Computed values

Compound  Functional  E − E_initial [eV]
Si: silicon with 2 As added and 3 Si removed, structure 641de4  Ours   (PBEsol)  -0.46
C: diamond with 1 Si added and 2 C removed, structure d29ce4  r2SCAN meta-GGA  -4.58
HfO2: the (−111) surface of monoclinic HfO2 with 3 F and 3 H added, structure 06846b  Ours   (PBEsol)  -0.38
SiO2: α-quartz with 3 Ge and 1 O added, and 3 Si removed, in charge state −2, structure 3a4723  Ours   (PBEsol)  -1.18
AlN: AlN with 1 C added, and 1 Al and 2 N removed, in charge state +1, structure 67b14a  Ours   (PBEsol)  -3.91
Ge: germanium with 2 C added and 3 Ge removed, structure f0b928  Ours   (PBEsol)  0.14
Al2O3: α-Al2O3 with 1 Cl and 1 N added, and 3 O removed, structure 7bf15f  Ours   (PBEsol)  -0.14
SiC: 4H-SiC with 4 C and 1 H added, structure a3c77c  Ours   (PBEsol)  0.53